Simulation summary

At the LAK with a full core hole on r²SCAN geometries level, an O atom (neighbours Ga at 1.86 Å (which has 4 O), Zn at 1.93 Å (4 O), In at 2.05 Å (5 O)) in low-density amorphous structure of InGaZnO4 at 5.53 grams per cubic centimetre (defect-free, melt-quenched sample 3, broadened by 1 eV, energy scale aligned to the experimental peak of ZnO) (remark: not checked against measurements; a learned potential made the glass) shows a cross section at the 1st of 2 maxima in the O K-edge NEXAFS spectrum of 0.95 Mb and a peak absorption cross section at the oxygen K edge (2nd peak out of 2) of 0.61 Mb.